crystal & space group & theory & n-type DOS effective mass [m0] & 300 K effective density of conduction-band states NC [per cm³] & energy separation to the next conduction band of the same spin [eV] & exchange splitting between the conduction band minima of the two spin channels [eV] & effective mass of holes [m0] & valence band DOS mass [m0] \\
\hline
RbCrBr3 & P-1 & r2SCAN+U+rVV10 & 5.1 & 2.9e+20 & 2.10 & 0.04 & 6.1 & 6.5 \\